First-principles data

Crystal  Space group  System  Method  Contrast of the reflectance between polarisations at 555 nm [points]
TiScN2  R-3m  -  DFT-r2SCAN  2
Y3Ca2Te4F2  P-3m1  -  r2SCAN+rVV10  2
Ti4Li3O8  P-4m2  wavelength: 555, thickness: 200  DFT-PBEsol  24
ThK6B48  Pm-3m  -  DFT-r2SCAN  0
Mg2La3As2S2  R-3m  -  r2SCAN+rVV10  2
Y2TeI2  R-3m  -  DFT-r2SCAN  29
ReVFeSr3O9  P4mm  wavelength: 555, thickness: 200  DFT-r2SCAN  1
W5Nb3Ti2Si8N22  P-6m2  -  DFT-r2SCAN  1
Sc4ON3  Pm-3m  -  DFT-r2SCAN  0
Nd3CaTe4  Pm-3m  -  DFT-r2SCAN  0
GeTeCl2  P21/m  -  r2SCAN+rVV10  43
Sc5Zr2TiN8  R-3m  -  DFT-r2SCAN  5